When C₁₀H₈I₂N₂Pt (C2/c) (under 6 GPa pressure) is calculated with HSE06+D3(BJ), the calculated direct band gap is 2.158 eV.

We ran EAM (force field) on Fe3CoPd2Ni6 (P4mm) and found that its atomic volume is 11.8 Å³/atom.